Ca2HfN4Zr [P2/m] by PET-OMat-S (machine-learned potential) → V/N 13.3 Å³/atom
CGe3Si4 [P-4m2] by HSE12 → V/N 18.0 Å³/atom
AlInPt2Zn4 [P-6m2] by PET-OMAD-S (machine-learned potential) → V/N 16.3 Å³/atom
YIn4N5 [I-4m2] by LDA → V/N 15.8 Å³/atom
YGe2 [I4/mmm] by HSE06 → V/N 23.1 Å³/atom
Sr2CdSb2 [Cmc21] by SevenNet-0 (machine-learned potential) → V/N 34.3 Å³/atom
CoCuNiSn2 [P3m1], (11-20) biaxial strain, ε = -2% by vdW-DF-cx → V/N 15.4 Å³/atom
Al2InN5Sc2 [I4mm] by MS1 → V/N 10.7 Å³/atom